Simulation summary

formula  symmetry  theory  result
CaRh6Sn3Si  P-6m2, No. 187  r²SCAN  principal component of the electric field gradient at the silicon site 0.82 ×10²¹ V/m²; η of the EFG at Si 0.00
RbKLiI3  C2/m, No. 12  r2SCAN+rVV10  principal component of the electric field gradient at the rubidium site -0.39 ×10²¹ V/m²; η of the EFG at Rb 0.77; magnitude of C_Q(Rb) 1.26 MHz; highest ν_NQR(Rb) 0.689 MHz; principal component of the electric field gradient at the potassium site 0.24 ×10²¹ V/m²; η of the EFG at K 0.97